Within DFT (PBEsol), Ba1 Mn1 O1 S1 (space group P2₁/m, no. 11) (biaxial ε∥ = +1%, (010) plane) (remark: doubtful: it relaxed to a cell whose proportions differ from the given one's by over 8%) is found to have a net spin moment of 0.00 μB/atom. Fe1 Rh1 Zr2 (space group P4/mmm, no. 123) was studied in DFT (LDA), where its net spin moment equals 0.17 μB/atom. Within rVV10, H1 I2 Pr1 (space group P6₃/mmc, no. 194) is found to have a net spin moment of 0.50 μB/atom. Within DFT (PBEsol), Al2 Co1 Mo1 Ni2 (space group I4/mmm, no. 139) is found to have a net spin moment of 0.05 μB/atom. Within DFT (PBEsol), WMnIrRh (space group I-4m2) (remark: not the ground state) is found to have a net spin moment of 0.38 μB/atom. Hg2MnZnS2Se2 (space group Cm) was studied in hybrid DFT (HSE06) (remark: not the ground state), where its net spin moment equals 0.62 μB/atom. L12 MnPt3 (space group Pm-3m) (+1% biaxial strain in the (111) plane) was studied in DFT (r2SCAN), where its net spin moment equals 1.16 μB/atom. Experimentally, unstrained MnPt3 (Cu3Au type, Pm-3m) has a saturation moment per atom of 1.03 μB (77 K). Within mBJ, Ba1 Cr1 O6 Sr1 Ta1 (space group F4̄3m, no. 216) (remark: not the ground state) is found to have a net spin moment of 0.30 μB/atom. Within TASK, Mo1 O6 Ti1 V2 (space group R3, no. 146) (remark: doubtful) is found to have a net spin moment of 0.20 μB/atom. As2 Eu1 Sb2 Sr1 (space group Pm, no. 6) was studied in hybrid DFT (HSE06), where its net spin moment equals 1.13 μB/atom. Au2 Re1 Ti3 (space group P4/mmm, no. 123) was studied in r2SCAN+rVV10, where its net spin moment equals 0.17 μB/atom. Within optPBE-vdW, Mn2Fe2PdPt (space group P2/m) (remark: not the ground state) is found to have a net spin moment of 2.20 μB/atom. Within DFT (PBEsol), VSe (vanadium(II) selenide) (space group P6₃/mmc, no. 194) (+1% [0001] uniaxial strain) (remark: not the ground state) is found to have a net spin moment of 1.01 μB/atom. Within LAK, TiAg (space group Pmma) (-2.4% biaxial strain in the (010) plane) is found to have a net spin moment of 0.65 μB/atom. stannite-type copper cobalt tin sulphide was studied in r2SCAN+rVV10 (remark: not the ground state), where its net spin moment equals 0.37 μB/atom. Within OFR2, FeSe (iron monoselenide) (space group P6₃/mmc, no. 194) is found to have a net spin moment of 1.18 μB/atom. Within DFT (LDA), Al3 Ca1 Fe2 (space group P4/mmm, no. 123) is found to have a net spin moment of 0.43 μB/atom. AuNi7 (space group Fm-3m) was studied in hybrid DFT (HSE06), where its net spin moment equals 0.91 μB/atom. Within HSE06+D3(BJ), 1T-vanadium(IV) sulfide (space group P3̄m1, no. 164) (+1.2% [112̄0] uniaxial strain) is found to have a net spin moment of 0.33 μB/atom. CuSiO₃ (copper(II) metasilicate) (space group Pmma, no. 51) (ε = +3% along [010], all other strain components zero) was studied in PBEsol+SOC (remark: not the ground state), where its net spin moment equals 0.20 μB/atom. Within r2SCAN+SOC, Br2 Cl4 Mo1 Rb2 (space group I4/mmm, no. 139) is found to have a net spin moment of 0.22 μB/atom. Within DFT (PBEsol), Bi2 Eu1 I1 O4 (space group P4/mmm, no. 123) is found to have a net spin moment of 0.75 μB/atom. Al1 Co2 Mn1 (space group Fm3̄m, no. 225) (biaxial ε∥ = +2.4%, (111) plane) was studied in hybrid DFT (HSE06), where its net spin moment equals 1.87 μB/atom. Experiment gives unstrained Al1 Co2 Mn1 (L2_1 Heusler, Fm-3m) a saturation moment per atom of 1.01 μB. Co2 Sc1 Sn1 (space group Fm3̄m, no. 225) was studied in r2SCAN+rVV10, where its net spin moment equals 0.29 μB/atom. As measured, Co2 Sc1 Sn1 (Fm-3m) has a saturation moment per atom of 0.255 μB (at 4.2 or 5 K).